Computed values

| Formula | Space group | Case | Theory | Remark | Result |
|---|---|---|---|---|---|
| Ba3Zn6Si4TeO20 | C2/m, No. 12 | (010) face, a half layer of O termination above Ba3TeO4, from the bulk band edges | r²SCAN | - | ionization potential 5.42 eV |
| ErRh3Si2 | Imma, No. 74 | (011) face, Si termination above Si and 4 Rh | r²SCAN | - | work function φ 4.89 eV |
| 2H-MoS2 | P63/mmc | C on S's site next to Se on S's site | r²SCAN | C_S–Se_S(-1) has its parts in two layers | (0/-1) defect level above the top of the valence band 0.47 eV |
| AgZn2GaO4 | I-42m | F on O's site, in equilibrium with the phases into which the crystal would decompose | r2SCAN with HSE06 band edges | - | defect formation energy E^f for a mid-gap Fermi level 0.48 eV |
| La2MoN4 | P21/c, No. 14 | (010) face, N termination above La and LaN2, from the bulk band edges | r²SCAN | - | ionization potential 3.57 eV |
| YSbF8 | P21/m | (100) surface, ending in F over half a plane of F and Sb, from the bulk band edges | r²SCAN | - | conduction band minimum below the vacuum level 5.34 eV |
| LaCo2As2 | I4/mmm, No. 139 | (101) face, As termination above Co | r²SCAN | - | surface formation energy 1.17 J/m^2 |
| CoPd | Cmcm, No. 63 | dilute Cu dopant | r²SCAN | it replaces Co | dissolution energy at saturation 0.24 eV; volume change 1.0 Å³ per solute atom |
| baddeleyite (zirconium(IV) oxide) | - | complex formed by a C-on-O substitution and a Ga-on-Zr substitution | HSE06 | - | association energy (positive = bound) for (C_O–Ga_Zr)•• formed from C_O••• + Ga_Zr′ 2.51 eV; association energy (positive = bound) for (C_O–Ga_Zr)• formed from C_O•• + Ga_Zr′ 2.36 eV; association energy (positive = bound) for (C_O–Ga_Zr)′′′ formed from C_O′′ + Ga_Zr′ 0.27 eV |
| chalcopyrite Ga2AsP | I-42d | interstitial P | r2SCAN with HSE06 band edges | - | unpaired-electron count n_unp at a net charge of +1 0.00; unpaired-electron count n_unp at a net charge of 0 1; unpaired-electron count n_unp at a net charge of -1 0.00 |
| Ca4Si2O7F2 | P21/c, No. 14 | Ca monovacancy, site 4e at 0.33 0.14 0.92 | r2SCAN with HSE06 band edges | further charges may be stable | zero-phonon line energy E_ZPL for capture of an electron by the defect with charge -1 4.05 eV; relaxation energy E_rel (electron capture, initial charge -1) 1.43 eV; average phonon energy ⟨ħω⟩ for electron trapping at a defect of charge -1 71 meV; lower-bound Huang-Rhys factor for capture of an electron by the defect with charge -1 20.0; classical CC-diagram barrier to nonradiative electron trapping by a defect of charge -1 1.20 eV; emission peak energy for radiative electron capture in charge state -1 2.62 eV |
| YMgAlSe4 | Imma, No. 74 | H interstitial defect | HSE06 | further charges may be stable | (+1/-1) defect level above the top of the valence band 1.31 eV; (+1/-1) defect level below the bottom of the conduction band 0.09 eV |
| CdZnTe2 | I-42d, No. 122 | In-on-Cd substitution | r2SCAN+rVV10 with HSE06 band edges | - | unpaired-electron count n_unp at a net charge of +1 0.00; unpaired-electron count n_unp at a net charge of 0 1; unpaired-electron count n_unp at a net charge of -1 0.00 |
| α-quartz SiO2 | P3221 | F on O's site next to Zr on Si's site | PBE0 | - | (+1/-1) defect level above the top of the valence band 5.65 eV |
| AgZnGaS3 | Cm, No. 8 | - | r2SCAN with HSE06 band edges | - | p-type pinning level above the valence band edge 0.07 eV; depth of the n-type pinning level below E_C 0.52 eV |
| barium tetrachloroaluminate | P2/c, No. 13 | - | r2SCAN+rVV10 | - | E_exf per unit area 8.1 meV/Å^2; exfoliation energy 33 meV per atom; monolayer E_vac − E_VBM 8.41 eV; E_vac − E_CBM (monolayer) 2.04 eV; out-of-plane distance between a layer's outermost nuclei 5.22 angstrom |